Simulation summary

* surface reaction CH₃CHOH_ads → CH₂CHOH_ads + H_ads on single-crystal Rh(111): optB88-vdW//rev-vdW-DF2 (remark: the same calculation in rev-vdW-DF2 missed its lab check) activation barrier relative to the adsorbed reactant 0.63 eV
* AlCTi₃ [Pm3̄m], DFT-r2SCAN optimised crystal structure: LAK (remark: the lattice has imaginary phonons at 295 K in one or more functionals) ⟨v_F⟩ 3.43 ×10⁵ m/s
* cubic AsB, oxygen atom occupying an arsenic lattice site, O relaxes away from the ideal site, net defect charge +1, phonon scattering by carriers not included: HSE06 (partly with r²SCAN force constants) + T-matrix and Boltzmann transport (remark: the same calculation in r2SCAN missed its lab check on dopants that give free carriers; rough, as it's largely extrapolated to long waves; from a small supercell, whose images affect the defect strongly) κ_L at 300 K with 1 × 10²¹ defects/cm³ 33.9 W/m·K
* gas-phase ion-pair formation e⁻ + Ni(CNMe) → Ni⁺ + CNMe⁻ (as loosely held pieces) + e⁻, CNMe: methyl isocyanide: ωB97M-V//ωB97X-D3(BJ) (remark: not checked against measurements; unsure, as CCSD(T) disagrees) 0 K thermochemical threshold energy 8.97 eV